Calculated properties

A neutral vacant copper site (VCu) in CaCu5-type SrCu5 (2c position, (x, y, z) = (1/3, 2/3, 0), copper-rich regime) was studied in r2SCAN, where its unrelaxed formation energy equals 0.81 eV and its change of net moment equals 0.0 μB.

Within r2SCAN, CrRh3(111) in #221 (terminated by CrRh3 over CrRh3) is found to have a moment within spheres of topmost atoms (Cr) of 3.29 μB.

Within HSE06, Ag2GeSe2S(100) in #36 (terminated by Se over Ag, from the bulk band edges) is found to have an electron affinity of 4.7 eV.

DyCd3(010) in #63 (terminated by 2 Cd over Dy) was studied in r2SCAN, where its surface energy equals 0.9 J/m².